Computed values

formula	space group	functional	modulus of rigidity (G) [GPa]	modulus of elasticity [GPa]
Cs2ReN3	Cc	DFT-r2SCAN	10	28